DFT results

According to r2SCAN+U, Cu₃VO₅ [P2/m] (remark: the magnetic order is undecided) has a largest atomic moment of 0.96 μB, a magnetisation of 0.12 T and a size of the spin polarisation at Fermi level of 18 %.